Computed values

Task: estimate the rev-vdW-DF2 result for As incorporated on the Se sublattice (next to 3 Mo) in hexagonal MoTiSe4 [P-6m2] (1 in 16).
Answer: N(E) within ~0.4 eV of EF 0.453 states/eV per atom